compound  space group  system  theory  remark  result
D019 WIr₃  -  -  WC  doubtful  electronic DOS in a window of about ±0.2 eV centered on the Fermi energy 0.611 states/eV per atom
Ga₆AlP₃Sb₄  R3m, no. 160  -  GGA-PBEsol  -  arithmetic mean of the Voigt and Reuss shear moduli 34.92 GPa; E_VRH 88.00 GPa; elastic stiffness c11 110.2 GPa; elastic stiffness c12 38.13 GPa; elastic stiffness c13 31.29 GPa; elastic stiffness c33 128.9 GPa
BeZn₄S₄Te  R3m, no. 160  -  GGA-PBEsol  -  calculated smallest valence-to-conduction band gap at the same k-point 0.233 eV
InGeCrF6  P3  +1.5% uniaxial strain along [11-20], other dimensions held  HSE06 hybrid DFT  -  maximum site-projected spin moment 2.578 μB
Mg₄SSeTe₂  P3m1, no. 156  -  rSCAN  doubtful: it includes the strain energy of another functional's geometry  formation enthalpy -1.27 eV per atom
TiPtRu₂  P4/mmm, no. 123  on the lattice of TiPtNi2  r2SCAN meta-GGA  -  ⟨dNN⟩ 2.616 angstrom; mean Ru-site bond distance (CN = 12) 2.618 angstrom
ordered W₀.₇₅Mo₀.₂₅C  Amm2, no. 38  -  r2SCAN meta-GGA  -  λe-ph 0.164; electron mean free path λ (300 K) 22.75 nm
GaAl₂N₃  P4/nmm, no. 129  -  GGA-PBEsol  -  V/N 8.7 Å3/atom
ZnCdHg3STe4  Cm  -  DFT-LDA  -  V/N 30.8 Å3/atom
ZnGa6SiN8  P-42m  -  r2SCAN meta-GGA  -  lattice parameter a 4.468 angstrom; unit-cell parameter c 8.913 angstrom; crystallographic density Dx 5.822 g cm⁻³; ⟨dNN⟩ 1.869 angstrom
TiAgInSn  Pmmm  -  PET-OMAD-S (machine-learned potential)  -  V/N 19.0 Å3/atom
Mo₂PtNi  I4/mmm, no. 139  -  GGA-PBEsol  -  electronic DOS in a window of about ±0.2 eV centered on the Fermi energy 1.006 states/eV per atom; average vF 3.600 10⁵ m/s; arithmetic mean of the Voigt and Reuss shear moduli 116.6 GPa; E_VRH 307.3 GPa; elastic stiffness c11 353.8 GPa; elastic stiffness c12 281.8 GPa
SrLiSF  P4/nmm, no. 129  -  PET-MAD-S 1.6 (machine-learned potential)  -  lowest zone-center optical phonon frequency (negative if imaginary) 106.1 cm⁻¹
ErCoSi  P4/nmm, no. 129  -  PBEsol+DMFT  -  largest long-lived d-shell local moment in the paramagnetic state 0.219 μB; maximum instantaneous local moment of a d shell 1.388 μB; mass enhancement m*/m 1.190
CdZnSeTe  R3m, no. 160  +1.6% biaxial strain in the (10-10) plane  r2SCAN meta-GGA  -  V/N 29.2 Å3/atom
BaZn₂GaSn  I4mm, no. 107  -  GGA-PBEsol  -  formation enthalpy -0.41 eV per atom
V6CuAu  Pm-3  -  r2SCAN meta-GGA  -  crystallographic density Dx 8.677 g cm⁻³; ⟨dNN⟩ 2.407 angstrom; lattice parameter a 4.767 angstrom; mean Cu-site bond distance (CN = 12) 2.651 angstrom
K2AgIrH6  P-3m1  -  rev-vdW-DF2  -  elastic stiffness c33 131.7 GPa; elastic stiffness c44 3.66 GPa; VRH Poisson's ratio 0.283
Cs2PbSe2O8  R-3m  -  TM  -  V/N 17.5 Å3/atom
magnesium peroxide  Pa-3, no. 205  -3% biaxial strain in the (001) plane  HISS  -  lowest zone-center optical phonon frequency (negative if imaginary) 220.8 cm⁻¹
NbHfTaC₃  Imm2, no. 44  -  PET-OMAD-S (machine-learned potential)  -  arithmetic mean of the Voigt and Reuss shear moduli 156.7 GPa; E_VRH 394.4 GPa; VRH Poisson's ratio 0.259; longitudinal sound velocity vl (polycrystalline) 6.354 km s⁻¹; isotropic aggregate VS 3.625 km s⁻¹; θD^el 533.9 K
Sr₂Y₂NaAgSe₆  Amm2, no. 38  -  HSE06 hybrid DFT  -  calculated energy band gap 2.34 eV
RbNa₂SbO₄  I-42m, no. 121  +3% biaxial strain in the (001) plane  HISS  -  calculated smallest valence-to-conduction band gap at the same k-point 5.226 eV
Sr2IrRhN2  Pmmm  -  GGA-PBEsol  -  V/N 18.0 Å3/atom